Calculated properties

[r2SCAN+rVV10] LiHf5Te10 in P-1: energy of formation = -1.0 eV/atom
[r2SCAN+rVV10] intermetallic Th2Co2In in Cmmm, No. 65: net moment = 0.0 μB/atom
[r2SCAN] Co6Si2B in P-62m, No. 189, no spin: energy of formation = -0.1 eV/atom
[r2SCAN+rVV10] ordered Mg0.5Hg0.5Te0.5Se0.5 in R3m, No. 160: net moment = 0.0 μB/atom
[r2SCAN] hafnium cobalt germanide Hf3CoGe3 in C2/m, No. 12, (113) surface, no spin: work function = 4.5 eV
[r2SCAN] intermetallic Mn3Co4Ga in Imm2, No. 44: energy of formation = -0.1 eV/atom
[r2SCAN] intermetallic CaZn10Al2 in Fmmm, No. 69: volume = 16 Å³/atom
[r2SCAN] Sc16Co24NiIr7 in C2/m: energy of formation = -0.5 eV/atom
[RPBE] gallium hafnium nitride GaHf3N2 in P6_3/mmc, No. 194, (10-10) surface: adsorption energy of H by RPBE = -0.561 eV
[r2SCAN] intermetallic Zr5GaSn3 in P6_3/mcm, No. 193: bulk modulus = 115 GPa
[HSE06] gallium vanadium oxide Ga3VO7 in R3m, No. 160: energy of formation = -2.1 eV/atom
[r2SCAN] intermetallic ZrPtGa in P-62c, No. 190, (11-21) surface: surface energy = 1.9 J/m2
[r2SCAN] scandium tantalum germanide ScTaGe in P4/nmm, No. 129: net moment = 0.2 μB/atom
[r2SCAN with spin-orbit coupling] HgGa4As4S in R3m: spin splitting at the valence edge in r2SCAN = 0.000 meV, linear coefficient of the valence edge's spin splitting in r2SCAN = 0.06 eV Å, share of Rashba's pattern in the valence edge's spins in r2SCAN = 0.00 %, spin splitting at the conduction edge in r2SCAN = 0.000 meV, linear coefficient of the conduction edge's spin splitting in r2SCAN = 0.31 eV Å
[r2SCAN] lead(II) arsenite in P2_1/c, No. 14, (10-1) surface: surface energy = 0.4 J/m2
[r2SCAN] hafnium tantalum carbide HfTa2C3 in Immm, No. 71: bulk modulus = 309 GPa
[r2SCAN with spin-orbit coupling] ordered Mg0.8Hg0.2Se in R3m, No. 160: share of Rashba's pattern in the conduction edge's spins in r2SCAN = 100 %, share of the conduction edge's spins on one axis in r2SCAN = 50 %, overall share of the conduction edge's spins on one axis in r2SCAN = 50 %, valley splitting of the valence edge in r2SCAN = 0.000 meV
[r2SCAN+rVV10] In2TeSe4 in I4/m, No. 87, (121) surface: surface energy = 0.4 J/m2
[PBEsol against the same mixture relaxed again] intermetallic TiTaRu2 in Fm-3m, No. 225, compare: mixture: energy in PBEsol above the mixture of its competing phases = 25 meV per atom
[r2SCAN] AlGeO3 in P-31m: volume = 12 Å³/atom
[r2SCAN] AuHg8Ag16Ge7S32 in P1, No. 1: largest atomic moment = 0.18 μB, magnetisation = 0.00 T, lead of parallel spins over the best other order = -3 meV per magnetic atom
[r2SCAN+rVV10] potassium holmium fluoride K2HoF5 in Pnma, No. 62: volume = 15 Å³/atom
[r2SCAN] tetragonal tantalum metal in P4_2/mnm, No. 136, (001) surface: surface energy = 2.8 J/m2; vs lab value: Ta (phase not stated): mean surface energy 2.5 J/m² (at melting point)
[r2SCAN] gadolinium oxyorthosilicate in P2_1/c, No. 14, neutral O vacancy, O-rich: defect formation energy = 5.7 eV
[r2SCAN] strontium niobium oxide Sr5Nb4O15 in P-3c1, No. 165, (0001) surface: ionization energy = 5.5 eV
[r2SCAN+rVV10] Ti3V2Ge3 in P63/mcm, no spin: energy of formation = -0.7 eV/atom
[r2SCAN+U] thortveitite-type Mg2As2O7 in C2/m: shear modulus = 56 GPa, Young's modulus = 146 GPa
[r2SCAN+rVV10] hafnium titanium germanide HfTi2Ge in Cmcm, No. 63: largest atomic moment = 0.61 μB, magnetisation = 0.00 T, size of the spin polarisation at Fermi level = 0.00 %, lead of parallel spins over the best other order = -17 meV per magnetic atom
[r2SCAN] CaPd2Au3 in P6/mmm, (21-30) surface: work function = 4.2 eV
[the study of a defect in HSE06 (with r2SCAN+rVV10's lattice and size correction)] magnesium cadmium selenide Mg2CdSe3 in Cc, No. 9, substitutional Si impurity at the Cd site: defect's donor level by HSE06, below the conduction-band bottom = 0.86 eV, defect's deepest level by HSE06, from the nearer band edge = 0.86 eV
[HSEsol] mercury beryllium telluride HgBeTe2 in I-42d, No. 122, no spin: energy of formation = -0.4 eV/atom
[r2SCAN] ordered Zr0.75Ti0.25N in Pm-3m, No. 221: density = 6.80 g/cm³, energy above competing phases = 63 meV/atom, cohesive energy = 7.00 eV/atom, states at Fermi level = 0.37 per eV per atom